MnVB6 (Cm) by PBEsol -> mixing energy relative to VB3 and MnB3 in the C2/m structure 8.814 meV atom⁻¹, Poisson's ratio (Voigt–Reuss–Hill average) 0.192, polycrystalline P-wave velocity 10.84 km s⁻¹, polycrystalline shear wave velocity 6.696 km s⁻¹, elastic Debye temperature θ_D 1129 K